{"formula": "extra H atom at an interstitial site near the amorphous HfO₂/amorphous Al₂O₃ interface", "case": "site in a-HfO₂ at 2.3 Å from interface no. 2, bound to 1 O in the +1 state and to 2 Hf in the -1 state", "xc": "TASK", "remark": "one site in one model; a metastable level in HSE06; the H stays a proton, with its electrons on the stack's own atoms; its depth differs with its charge; the same calculation in HSE06 missed its lab check", "ε(0/-1) − E_VBM, a-HfO₂ [eV]": 1.77}
{"formula": "extra H atom at an interstitial site near the amorphous HfO₂/amorphous SiO₂ interface", "case": "site in a-HfO₂ at 3.8 Å from interface no. 1, bound to 1 O in the +1 state and to 3 Hf in the -1 state", "xc": "HISS", "remark": "one site in one model; one charge is only metastable; the same calculation in HSE06 missed its lab check", "ε(+1/0) − E_VBM, a-HfO₂ [eV]": 6.67}
{"formula": "extra O atom at an interstitial site near the amorphous HfO₂/amorphous In₃GaZn₂O₈ interface", "case": "1.8 Å into the amorphous In3GaZn2O8 from interface 1, bonded to 1 Hf + 1 O at charge +2, bonded to 1 Hf + 2 Zn at charge -2", "xc": "DFT-HSE06", "remark": "one site in one model; the glass itself may hold the carrier; its depth differs with its charge; this method missed its lab check", "ε(0/-2) − E_VBM, a-HfO₂ [eV]": 1.97, "separation between the amorphous HfO₂ conduction-band edge and the 0/-2 trap level, E_C − E_t [eV]": 3.58}
{"formula": "O-vacancy defect near the interface of an amorphous HfO₂ film on amorphous InGa₃Zn₂O₈", "case": "a-HfO₂ side, 4.4 Å from interface 1, site with 3 Hf nearest neighbors", "xc": "DFT-HSE06", "remark": "one site in one model; one charge is only metastable; the defect moves or rebonds away from this site; a lower structure may be missing; this method missed its lab check", "ε(+2/0) − E_VBM, a-HfO₂ [eV]": 4.62, "separation between the amorphous HfO₂ conduction-band edge and the +2/0 trap level, E_C − E_t [eV]": 0.93}